amorphous In-Ga oxide (In:Ga = 1:2), In atom (bonded to 6 O; 2.24 Å from the defect) at an O vacancy (charge +2; the missing O was bonded to 1 In and 2 Ga; nearest metals Ga at 1.7 Å, Ga at 1.9 Å, In at 2.2 Å, In at 3.2 Å and Ga at 3.5 Å)
functional: r²SCAN
remark: such values missed their lab check, which had only other elements; a learned potential made the glass
¹¹⁵In quadrupolar coupling constant C_Q: 134 MHz
quadrupolar asymmetry: 0.73